Computed values

Q: What does r2SCAN+rVV10 give for the reaction C2H5* → H* + C2H4(g) (β-hydride elimination; the group's β H atom goes to a surface Sb atom that is three or more bonds from its site) at two bonded surface atoms (In-C2H5 and bare Sb) on otherwise bare InSb(110) (surface cell area 1.80 nm²)?
A: The R(H-Sb) in the transition-state geometry, new bond is 1.76 Å, the R(C-H) in the transition-state geometry, bond broken is 2.03 Å, the transition-state interatomic distance of the In–C bond broken in the reaction, smaller of two values is 2.36 Å, the R(In-C) in the transition-state geometry, longer of the two bonds broken is 3.01 Å and the lower bound on the imaginary frequency of the transition state is 229 cm^-1.